compound; symmetry; case; functional; result
Ba3Ga3Ge2SbO14; P321; -; r2SCAN meta-GGA; min. optical phonon freq. at Γ (imag. as negative) 76.77 cm^-1
wolframite-type scandium orthotantalate; -; -0.75% biaxial strain in the (010) plane; r2SCAN meta-GGA; min. optical phonon freq. at Γ (imag. as negative) 116.8 cm^-1
Zr3SSe5; P3m1; +2% biaxial strain in the (0001) plane; rVV10; min. optical phonon freq. at Γ (imag. as negative) 21.01 cm^-1
CdIn2GeAs4; I-42m; -; DFT (PBEsol); "min. optical phonon freq. at Γ (imag. as negative) 44.96 cm^-1; lattice thermal conductivity at room temperature, averaged over x, y and z 9.134 W/m-K; lattice thermal conductivity perpendicular to the c axis at room temperature 9.277 W/m-K; c-axis lattice thermal conductivity at room temperature 8.848 W/m-K; orientation-averaged phonon thermal conductivity at room temperature for isotopically pure material 9.213 W/m-K"
Ti3GaC; Pm-3m; -; DFT (PBEsol); min. optical phonon freq. at Γ (imag. as negative) 166.1 cm^-1
FeGa2Se4; I-4; -; PET-OMat-S (machine-learned potential); min. optical phonon freq. at Γ (imag. as negative) 78.19 cm^-1
hcp Al; P63/mmc; -; DFT (PBEsol); min. optical phonon freq. at Γ (imag. as negative) 146.3 cm^-1
CdAlSiN3; P21; -1.5% biaxial strain in the (100) plane; DFT (PBEsol); min. optical phonon freq. at Γ (imag. as negative) 112.8 cm^-1